Simulation summary

## zinc-blende SiC, Ca_C center, defect charge +2, Ca relaxes away from the ideal site
DFT (PBEsol) results
remark: from a small supercell, whose images affect the defect strongly
smallest eigenvalue of the on-site force-constant matrix of Ca: 4.7 eV/Å²
middle eigenvalue of the on-site force-constant matrix of Ca: 13.5 eV/Å²
on-site force constant of Ca along the stiffest direction: 22.4 eV/Å²